Simulation summary

At the r²SCAN+rVV10//rev-vdW-DF2 level, the reaction Ti(N(CH3)2)3Cp(g) + NH3(g) → TiN(s) + CpH(g) + HN(CH3)2(g) + 2 CH3NCH2(g) + 3/2 H2(g) (remark: this method missed its lab check, putting depositions too far uphill) shows an electronic energy of reaction of 2.12 eV, a reaction Gibbs energy at 200 °C with all gaseous species at partial pressures of 1 bar of -0.82 eV, a reaction Gibbs energy at 300 °C with all gaseous species at partial pressures of 1 bar of -1.32 eV and a reaction Gibbs energy at 400 °C with all gaseous species at partial pressures of 1 bar of -1.82 eV.

According to r²SCAN+rVV10//rev-vdW-DF2, the reaction Ir(MeCp)(chd)(g) + 27/2 O2(g) → Ir(s) + 12 CO2(g) + 9/2 H2(g) + 3 H2O(g) (chd: 1,3-cyclohexadiene) (remark: this method missed its lab check, putting depositions too far uphill) has an electronic energy of reaction of -54.37 eV, a reaction Gibbs energy at 200 °C with all gaseous species at partial pressures of 1 bar of -57.56 eV, a reaction Gibbs energy at 300 °C with all gaseous species at partial pressures of 1 bar of -58.14 eV and a reaction Gibbs energy at 400 °C with all gaseous species at partial pressures of 1 bar of -58.73 eV.

At the rev-vdW-DF2 level, the reaction Zr(CH3O)(MeCp)2(CH3)(g) + 2 SiH4(g) → ZrSi2(s) + MeCpH(g) + cyclo[C(CH2)CHCHCHCH](g) + 1/2 C2H4(g) + HCHO(g) + 5 H2(g) (MeCpH: 1-methylcyclopentadiene) (remark: this method missed its lab check, putting depositions too far uphill) shows an electronic energy of reaction of 4.20 eV, a reaction Gibbs energy at 200 °C with all gaseous species at partial pressures of 1 bar of 0.32 eV, a reaction Gibbs energy at 300 °C with all gaseous species at partial pressures of 1 bar of -0.37 eV and a reaction Gibbs energy at 400 °C with all gaseous species at partial pressures of 1 bar of -1.08 eV.

At the rev-vdW-DF2 level, the reaction Co(iPr-amd)2(g) + 24 H2O(g) → Co(s) + 12 CO2(g) + 4 HCN(g) + 39 H2(g) (iPr-amd: N,N'-diisopropylacetamidinate) (remark: this method missed its lab check, putting depositions too far uphill) shows an electronic energy of reaction of 21.38 eV, a reaction Gibbs energy at 200 °C with all gaseous species at partial pressures of 1 bar of -3.14 eV, a reaction Gibbs energy at 300 °C with all gaseous species at partial pressures of 1 bar of -6.67 eV and a reaction Gibbs energy at 400 °C with all gaseous species at partial pressures of 1 bar of -10.31 eV.

At the optB88-vdW//rev-vdW-DF2 level, the reaction 3 Al(C2H5)3(g) + 2 Ni(CO)4(g) → Ni2Al3(s) + 9 C2H4(g) + 8 CO(g) + 9/2 H2(g) (remark: this method missed its lab check, putting depositions too far uphill) shows an electronic energy of reaction of 10.52 eV, a reaction Gibbs energy at 200 °C with all gaseous species at partial pressures of 1 bar of -1.33 eV, a reaction Gibbs energy at 300 °C with all gaseous species at partial pressures of 1 bar of -3.45 eV and a reaction Gibbs energy at 400 °C with all gaseous species at partial pressures of 1 bar of -5.56 eV.

At the r²SCAN+rVV10//rev-vdW-DF2 level, the reaction WH2Cp2(g) → W(s) + 5/3 CHCCHCHCCH(g) + 8/3 H2(g) (remark: this method missed its lab check, putting depositions too far uphill) shows an electronic energy of reaction of 7.39 eV, a reaction Gibbs energy at 200 °C with all gaseous species at partial pressures of 1 bar of 4.13 eV, a reaction Gibbs energy at 300 °C with all gaseous species at partial pressures of 1 bar of 3.56 eV and a reaction Gibbs energy at 400 °C with all gaseous species at partial pressures of 1 bar of 2.98 eV.

According to rev-vdW-DF2, the reaction MoO2(acac)2(g) + 3 Si2H6(g) → Mo(s) + 2 CH2CCHCCH(g) + 6 SiO(g) + 12 H2(g) (acac: acetylacetonate) (remark: this method missed its lab check, putting depositions too far uphill) has an electronic energy of reaction of 15.97 eV, a reaction Gibbs energy at 200 °C with all gaseous species at partial pressures of 1 bar of 4.07 eV, a reaction Gibbs energy at 300 °C with all gaseous species at partial pressures of 1 bar of 1.92 eV and a reaction Gibbs energy at 400 °C with all gaseous species at partial pressures of 1 bar of -0.24 eV.

At the r²SCAN+rVV10//rev-vdW-DF2 level, the reaction [Al(CH3)2Cl]2(g) + 1/3 [CuI]3(g) → Cu(s) + Al(CH3)2I(g) + Al(CH3)Cl2(g) + CH3(g) (remark: this method missed its lab check, putting depositions too far uphill) shows an electronic energy of reaction of 2.14 eV, a reaction Gibbs energy at 200 °C with all gaseous species at partial pressures of 1 bar of 0.70 eV, a reaction Gibbs energy at 300 °C with all gaseous species at partial pressures of 1 bar of 0.43 eV and a reaction Gibbs energy at 400 °C with all gaseous species at partial pressures of 1 bar of 0.17 eV.

According to optB88-vdW//rev-vdW-DF2, the reaction Ru(PhEt)(chd)(g) + 16 H2O(g) → Ru(s) + C6H6(g) + 8 CO2(g) + 22 H2(g) (PhEt: ethylbenzene, chd: 1,3-cyclohexadiene) (remark: this method missed its lab check, putting depositions too far uphill) has an electronic energy of reaction of 6.45 eV, a reaction Gibbs energy at 200 °C with all gaseous species at partial pressures of 1 bar of -4.87 eV, a reaction Gibbs energy at 300 °C with all gaseous species at partial pressures of 1 bar of -6.40 eV and a reaction Gibbs energy at 400 °C with all gaseous species at partial pressures of 1 bar of -8.00 eV.

According to optB88-vdW//rev-vdW-DF2, the reaction 5 Ti(CH₃CH(CH₃)O)4(g) + 6 Si₂Cl₆(g) → Ti₅Si₃(s) + 9 SiCl₄(g) + 20 CH₃C(CH₃)O(g) + 10 H₂(g) (remark: this method missed its lab check, putting depositions too far uphill) has an electronic energy of reaction of 31.10 eV, a reaction Gibbs energy at 200 °C with all gaseous species at partial pressures of 1 bar of 7.21 eV, a reaction Gibbs energy at 300 °C with all gaseous species at partial pressures of 1 bar of 3.01 eV and a reaction Gibbs energy at 400 °C with all gaseous species at partial pressures of 1 bar of -1.17 eV.

According to optB88-vdW//rev-vdW-DF2, the reaction CoH(PF3)4(g) + 2 SiH2I2(g) → CoSi2(s) + 4 PF3(g) + 1/2 H2(g) + 4 HI(g) (remark: this method missed its lab check, putting depositions too far uphill) has an electronic energy of reaction of 3.30 eV, a reaction Gibbs energy at 200 °C with all gaseous species at partial pressures of 1 bar of -0.83 eV, a reaction Gibbs energy at 300 °C with all gaseous species at partial pressures of 1 bar of -1.60 eV and a reaction Gibbs energy at 400 °C with all gaseous species at partial pressures of 1 bar of -2.36 eV.

At the optB88-vdW//rev-vdW-DF2 level, the reaction Mo((CH3)3CN)2(N(CH3)2)2(g) + 2 SiH4(g) → MoSi2(s) + (CH3)3CNH2(g) + CH3C(CH2)CH3(g) + 2 CH3NCH2(g) + 9/2 H2(g) + 1/2 N2(g) (remark: this method missed its lab check, putting depositions too far uphill) shows an electronic energy of reaction of 1.24 eV, a reaction Gibbs energy at 200 °C with all gaseous species at partial pressures of 1 bar of -3.02 eV, a reaction Gibbs energy at 300 °C with all gaseous species at partial pressures of 1 bar of -3.81 eV and a reaction Gibbs energy at 400 °C with all gaseous species at partial pressures of 1 bar of -4.61 eV.

At the RPBE//rev-vdW-DF2 level, the reaction Ni(iPr-amd)2(g) → Ni(s) + 2 CH3CH(CH3)NCHCH3(g) + 2 C2H2(g) + 2 HCN(g) + 3 H2(g) (iPr-amd: N,N'-diisopropylacetamidinate) (remark: this method missed its lab check, putting depositions too far uphill) shows an electronic energy of reaction of 7.41 eV, a reaction Gibbs energy at 200 °C with all gaseous species at partial pressures of 1 bar of 0.29 eV, a reaction Gibbs energy at 300 °C with all gaseous species at partial pressures of 1 bar of -0.95 eV and a reaction Gibbs energy at 400 °C with all gaseous species at partial pressures of 1 bar of -2.19 eV.

At the optB88-vdW//rev-vdW-DF2 level, the reaction RhCp(CO)2(g) + 1/2 CH3OH(g) → Rh(s) + CpH(g) + 1/2 HCHO(g) + 2 CO(g) (remark: this method missed its lab check, putting depositions too far uphill) shows an electronic energy of reaction of 1.82 eV, a reaction Gibbs energy at 200 °C with all gaseous species at partial pressures of 1 bar of 0.30 eV, a reaction Gibbs energy at 300 °C with all gaseous species at partial pressures of 1 bar of 0.02 eV and a reaction Gibbs energy at 400 °C with all gaseous species at partial pressures of 1 bar of -0.26 eV.

According to rev-vdW-DF2, the reaction Ti(N(CH3)2)3Cp(g) + 2 SiH3CH3(g) → TiSi2(s) + CpH(g) + HN(CH3)2(g) + 2 CH3NCH2(g) + 2 H2(g) + 2 CH4(g) (remark: this method missed its lab check, putting depositions too far uphill) has an electronic energy of reaction of 2.17 eV, a reaction Gibbs energy at 200 °C with all gaseous species at partial pressures of 1 bar of -1.19 eV, a reaction Gibbs energy at 300 °C with all gaseous species at partial pressures of 1 bar of -1.85 eV and a reaction Gibbs energy at 400 °C with all gaseous species at partial pressures of 1 bar of -2.50 eV.

According to RPBE//rev-vdW-DF2, the reaction 3 HfBr4(g) + 4 NH3(g) → Hf3N4(s) + 12 HBr(g) (remark: this method missed its lab check, putting depositions too far uphill) has an electronic energy of reaction of 10.63 eV, a reaction Gibbs energy at 200 °C with all gaseous species at partial pressures of 1 bar of 6.78 eV, a reaction Gibbs energy at 300 °C with all gaseous species at partial pressures of 1 bar of 6.25 eV and a reaction Gibbs energy at 400 °C with all gaseous species at partial pressures of 1 bar of 5.72 eV.